DFT results

formula & space group & case & method & remark & result & measured \\
\hline
stannite Cu2HgSnSe4 & - & (001) in-plane biaxial strain of -1% & r2SCAN+D3(BJ) & - & calculated bandgap 0.0 eV & unstrained Cu2HgSnSe4 (stannite, I-42m): band gap = 0.17 eV (300 K, direct) \\
RbAlS2 & C2/c & - & r2SCAN+D3(BJ) & doubtful: it includes the strain energy of another functional's geometry & energy per atom referenced to the Immm structure -21.50 meV per atom & - \\